Computed values

| Formula | Space group | Theory | Result | observed |
|---|---|---|---|---|
| LaSiP<sub>3</sub> | P1, No. 1 | DFT-r2SCAN | heat of formation -0.8 eV per atom | - |
| P2NBr7 | Amm2 | r2SCAN+D4 | volume 35 Å³/atom | - |
| RbMnF<sub>5</sub> | Immm, No. 71 | r2SCAN+U | highest magnetic moment on any atom 2.43 μB; J<sub>s</sub> 0.00 T; lowest energy among non-FM spin configurations, referenced to FM -6 meV per magnetic atom | - |
| AlCe₃GaSi₄ | Amm2, no. 38 | DFT-r2SCAN | volume 21 Å³/atom | - |
| LaRh2Ga | P63/mmc | DFT-r2SCAN | K<sub>0</sub> 93 GPa | - |
| ZnF2 | Pa-3 | r2SCAN+rVV10 | heat of formation -2.6 eV per atom | ZnF2 (TiO2 type): formation enthalpy -764 kJ/mol |
| LaEuO2Se | Cmcm | DFT-r2SCAN | ρ 6.71 g/cc; decomposition energy (negative if stable) 30 meV atom⁻¹; energy of cohesion 5.92 eV per atom; Fermi-level density of states 0.97 per eV per atom | - |
| Tl<sub>2</sub>CdSnTe<sub>4</sub> | I-42m, No. 121 | HSEsol | net magnetization 0.0 μB per atom | - |
| LiZr<sub>2</sub>Cu<sub>4</sub> | R-3m, No. 166 | DFT-r2SCAN | ρ 6.89 g/cc; energy of cohesion 4.15 eV per atom; Fermi-level density of states 0.755 per eV per atom | - |
| PdTa<sub>2</sub>S<sub>6</sub> | C2/m, No. 12 | DFT-r2SCAN | net magnetization 0.0 μB per atom | - |
| Sr3BiI3 | Pm-3m | DFT-r2SCAN | K<sub>0</sub> 25 GPa | - |
| Cs<sub>4</sub>Cd<sub>2</sub>Br<sub>3</sub>Cl<sub>5</sub> | Pm, No. 6 | r2SCAN+rVV10 | net magnetization 0.0 μB per atom | - |